ωB97M-V//ωB97X-D3(BJ) gives the product complex of the gas-phase ligand exchange Co(Me-amd)2 + SiH2Cl2 → Co(Me-amd)Cl + SiH2ClN(C(CH3)(NCH3))(CH3) (quartet; Me-amd: N,N'-dimethylacetamidinate) (remark: not checked against measurements) an enthalpy change from the free reactants at 298 K of -103.7 kJ mol⁻¹. PW6B95-D3(BJ)//ωB97X-D3(BJ) gives the product adduct of the vapor-phase abstraction step Ta(CH3)3Cl2 + NH2 → Ta(CH2)(CH3)2Cl2 + NH3 (doublet) (remark: not checked against measurements) an enthalpy change from the free reactants at 298 K of -81.8 kJ mol⁻¹. ωB97M-V//ωB97X-D3(BJ) predicts that the pre-reaction complex of the gas-phase protolysis Ta(CH3O)2F3 + CH3OH → Ta(CH3O)3F2 + HF (singlet) (remark: not checked against measurements) has an enthalpy change from the free reactants at 298 K of -88.9 kJ mol⁻¹. ωB97M-V//ωB97X-D3(BJ) predicts that the prereaction complex for the insertion MoBr4(g) + SiCl2(g) → Mo(SiBrCl2)Br3(g) (triplet) (remark: not checked against measurements) has an enthalpy change from the free reactants at 298 K of -31.5 kJ mol⁻¹. ωB97M-V//ωB97X-D3(BJ) gives the reactant complex of the gas-phase protolysis Sn(CH3)(OH)3 + H2O → Sn(OH)4 + CH4 (singlet) (remark: not checked against measurements) an enthalpy change from the free reactants at 298 K of -41.8 kJ mol⁻¹. ωB97M-V//ωB97X-D3(BJ) gives the product adduct of the vapor-phase abstraction step RuCl4 + CH3 → RuCl3 + CH3Cl (doublet) (remark: not checked against measurements; a ground state's spin is unsure) an enthalpy change from the free reactants at 298 K of -149.9 kJ mol⁻¹. ωB97M-V//ωB97X-D3(BJ) predicts that the association complex formed by Nb(CH3)3Cl2 and BH3 in the gas phase before they exchange ligands to yield NbH(CH3)2Cl2 and BH2CH3 (singlet) (remark: not checked against measurements) has an enthalpy change from the free reactants at 298 K of -83.6 kJ mol⁻¹. PW6B95-D3(BJ)//ωB97X-D3(BJ) gives an intermediate of the gas-phase reaction Si(OCH3)3(CH2CH2CH3) + cyclo[NHSiH2NHSiH2] → Si(OCH3)2(CH2CH2CH3)(NHSiH2NHSiH2OCH3) (singlet, with both the old and the new bonds; second reactant: a molecular model of a silazane ring of two Si; surface modeled: silicon nitride) (remark: not checked against measurements; a structure keeps a stray imaginary mode) an enthalpy change from the free reactants at 298 K of 5.0 kJ mol⁻¹. PW6B95-D3(BJ)//ωB97X-D3(BJ) (ωB97X-V for some structures) predicts that the product adduct in the gas-phase ligand-exchange reaction of MoH2(O)Cl2 with AlH3 to give MoH3(O)Cl and AlH2Cl (singlet) (remark: not checked against measurements) has an enthalpy change from the free reactants at 298 K of -218.1 kJ mol⁻¹. PW6B95-D3(BJ)//ωB97X-D3(BJ) gives the reactant complex of the gas-phase oxidative addition Ru(acac)2(CO) + CH3OH → RuH(CH3O)(acac)2(CO) (singlet; acac: acetylacetonate) (remark: not checked against measurements) an enthalpy change from the free reactants at 298 K of -74.2 kJ mol⁻¹. r²SCAN-D4//ωB97X-D3(BJ) predicts that the reactant complex of the gas-phase abstraction Rh(EtCp)(CO)2 + F → Rh(cyclo[C(CHCH3)CHCHCHCH])(CO)2 + HF (doublet) (remark: not checked against measurements) has an enthalpy change from the free reactants at 298 K of -201.1 kJ mol⁻¹. PBE0-D3(BJ)//ωB97X-D3(BJ) predicts that the product complex of the gas-phase protonolysis Ta(N(CH3)2)5 + N2H4 → Ta(N(CH3)2)4(NH2NH) + HN(CH3)2 (singlet) (remark: not checked against measurements) has an enthalpy change from the free reactants at 298 K of -55.3 kJ mol⁻¹. PW6B95-D3(BJ)//ωB97X-D3(BJ) gives the reactant complex of the gas-phase abstraction Si(CH3)3(N(CH3)2) + Cl → Si(CH2)(CH3)2(N(CH3)2) + HCl (doublet) (remark: not checked against measurements) an enthalpy change from the free reactants at 298 K of -106.3 kJ mol⁻¹. r²SCAN-D4//ωB97X-D3(BJ) gives the reactant complex of the gas-phase ligand exchange InF3 + Si(CH3)3(N(CH3)2) → In(N(CH3)2)F2 + SiF(CH3)3 (singlet) (remark: not checked against measurements) an enthalpy change from the free reactants at 298 K of -163.9 kJ mol⁻¹. ωB97M-V//ωB97X-D3(BJ) predicts that the reactant complex of the gas-phase ligand exchange HfF4 + In(CH3)3 → Hf(CH3)F3 + In(CH3)2F (singlet) (remark: not checked against measurements) has an enthalpy change from the free reactants at 298 K of -41.5 kJ mol⁻¹. PBE0-D3(BJ)//ωB97X-D3(BJ) gives the reactant complex of the gas-phase ligand exchange Zr(CH3)2Cl2 + Al(CH3)3 → Zr(CH3)3Cl + Al(CH3)2Cl (singlet) (remark: not checked against measurements) an enthalpy change from the free reactants at 298 K of -82.0 kJ mol⁻¹. r²SCAN-D4//ωB97X-D3(BJ) gives the reactant complex of the gas-phase protolysis Al(CH3CH(CH3)O)(CH3)2 + CH3SH → Al(CH3S)(CH3)2 + CH3CH(CH3)OH (singlet) (remark: not checked against measurements) an enthalpy change from the free reactants at 298 K of -60.3 kJ mol⁻¹. ωB97M-V//ωB97X-D3(BJ) gives the pre-reaction complex of the gas-phase protolysis InCl3 + H2O2 → In(OOH)Cl2 + HCl (singlet) (remark: not checked against measurements) an enthalpy change from the free reactants at 298 K of -73.9 kJ mol⁻¹. PW6B95-D3(BJ)//ωB97X-D3(BJ) gives the pre-abstraction complex for IrH(CO)4 + O → Ir(CO)4 + OH (gas phase) (triplet) (remark: not checked against measurements; strong spin-orbit coupling is left out) an enthalpy change from the free reactants at 298 K of -31.1 kJ mol⁻¹. PBE0-D3(BJ)//ωB97X-D3(BJ) gives the association complex formed by Pt(CH3)2(CO)2 and AlH3 in the gas phase before they exchange ligands to yield PtH(CH3)(CO)2 and AlH2(CH3) (singlet) (remark: not checked against measurements) an enthalpy change from the free reactants at 298 K of -48.5 kJ mol⁻¹. r²SCAN-D4//ωB97X-D3(BJ) predicts that the pre-reaction complex of the gas-phase protolysis WOCl3F + HF → WOCl2F2 + HCl (singlet) (remark: not checked against measurements) has an enthalpy change from the free reactants at 298 K of -32.9 kJ mol⁻¹. PBE0-D3(BJ)//ωB97X-D3(BJ) (ωB97X-V for some structures) gives the product adduct in the gas-phase ligand-exchange reaction of WH2Cl4 with SiH4 to give WH3Cl3 and SiH3Cl (singlet) (remark: not checked against measurements) an enthalpy change from the free reactants at 298 K of -56.2 kJ mol⁻¹. PBE0-D3(BJ)//ωB97X-D3(BJ) gives the product adduct in the gas-phase ligand-exchange reaction of CrO2Cl2 with AlI3 to give CrO2ClI and AlClI2 (singlet) (remark: not checked against measurements) an enthalpy change from the free reactants at 298 K of -108.4 kJ mol⁻¹. r²SCAN-D4//ωB97X-D3(BJ) gives the association complex formed by Rh(CH2CHCH2)(CO)2 and In(CH3)3 in the gas phase before they exchange ligands to yield Rh(CH3)(CO)2 and In(CH2CHCH2)(CH3)2 (singlet) (remark: not checked against measurements) an enthalpy change from the free reactants at 298 K of -51.4 kJ mol⁻¹.